DFT results

At the rVV10 level, hcp Al (P63/mmc) shows a lowest optical phonon at the zone centre (negative if imaginary) of 139.8 cm⁻¹.
According to PET-OMat-S (machine-learned potential), Mn5FeGe2 (Amm2) has a lowest optical phonon at the zone centre (negative if imaginary) of 71.57 cm⁻¹.
At the PET-OMAD-S (machine-learned potential) level, AgZr2 (I4/mmm) shows a lowest optical phonon at the zone centre (negative if imaginary) of 114.0 cm⁻¹.
At the LDA level, Pb2SSe (Amm2) shows a lowest optical phonon at the zone centre (negative if imaginary) of 31.81 cm⁻¹.
At the PET-MAD-S 1.6+D3(BJ) (machine-learned potential) level, PtS2 (P-3m1) (+1.6% biaxial strain in the (0001) plane) (remark: doubtful: it relaxed to a cell whose proportions differ from the given one's by over 8%) shows a lowest optical phonon at the zone centre (negative if imaginary) of 300.9 cm⁻¹.
According to LDA, SrNbSbS6 (P312) has a lowest optical phonon at the zone centre (negative if imaginary) of -64.93 cm⁻¹.
At the PET-MAD-S 1.6 (machine-learned potential) level, In3AlSbN3 (Pmm2) shows a lowest optical phonon at the zone centre (negative if imaginary) of 74.61 cm⁻¹.
According to r2SCAN, Li3Ag (Fm-3m) has a lowest optical phonon at the zone centre (negative if imaginary) of 174.4 cm⁻¹.
At the PET-OMat-S (machine-learned potential) level, PtPd3GeSi3 (Pm) shows a lowest optical phonon at the zone centre (negative if imaginary) of 68.44 cm⁻¹.
According to SevenNet-0 (machine-learned potential), Sn2SSe (P3m1) has a lowest optical phonon at the zone centre (negative if imaginary) of 30.92 cm⁻¹.
According to PET-MAD-S 1.6 (machine-learned potential), Mg2Zn2SeTe3 (Pmm2) has a lowest optical phonon at the zone centre (negative if imaginary) of 49.81 cm⁻¹.
According to Stillinger-Weber (force field), zinc blende GaN (F-43m) (+1.5% uniaxial strain along [111]) has a lowest optical phonon at the zone centre (negative if imaginary) of 859.8 cm⁻¹.
According to LDA, Al2CS (R3m) (+2% uniaxial strain along [11-20]) has a lowest optical phonon at the zone centre (negative if imaginary) of 141.3 cm⁻¹.
According to PET-MAD-S 1.6 (machine-learned potential), tetragonal WSi2 has a lowest optical phonon at the zone centre (negative if imaginary) of 274.0 cm⁻¹.
According to PET-OMAD-S (machine-learned potential), W3MoO12 (P4) has a lowest optical phonon at the zone centre (negative if imaginary) of -129.3 cm⁻¹.
According to GFN1-xTB (tight binding), zinc blende InP (F-43m) (+1% biaxial strain in the (001) plane) has a lowest optical phonon at the zone centre (negative if imaginary) of 327.6 cm⁻¹.
According to PET-OMat-S (machine-learned potential), delafossite CuAlO2 (R-3m) has a lowest optical phonon at the zone centre (negative if imaginary) of 146.2 cm⁻¹.
According to r2SCAN, Ti3Al (P6_3/mmc) (-1.5% biaxial strain in the (0001) plane) has a lowest optical phonon at the zone centre (negative if imaginary) of 157.3 cm⁻¹.
According to LDA, AlGaSb2 (P-4m2) has a lowest optical phonon at the zone centre (negative if imaginary) of 58.04 cm⁻¹.
At the PBEsol level, InGaPAs (R3m) (-1% biaxial strain in the (0001) plane) shows a lowest optical phonon at the zone centre (negative if imaginary) of 52.04 cm⁻¹.
According to r2SCAN+D3(BJ)-ATM, rock salt KF (+2% uniaxial strain along [001], other dimensions held) has a lowest optical phonon at the zone centre (negative if imaginary) of 169.0 cm⁻¹, a mean electronic relative permittivity of 1.931, a long-wavelength refractive index (mean over directions) of 1.390 and a birefringence (extraordinary less ordinary index) of 0.000. In the lab, unstrained KF (Fm-3m) shows an electronic permittivity of 1.85. In the lab, unstrained KF (cubic, Fm-3m) shows a refractive index of 1.352.
At the PET-OMat-S (machine-learned potential) level, ZrCo2 (Fd-3m) shows a lowest optical phonon at the zone centre (negative if imaginary) of 111.4 cm⁻¹.
At the LDA level, CdAl2 (P-3m1) shows a lowest optical phonon at the zone centre (negative if imaginary) of 58.83 cm⁻¹.
At the PBE level, Ga2AlPAs2 (Imm2) (+1% biaxial strain in the (001) plane, other dimensions held) shows a lowest optical phonon at the zone centre (negative if imaginary) of 76.45 cm⁻¹.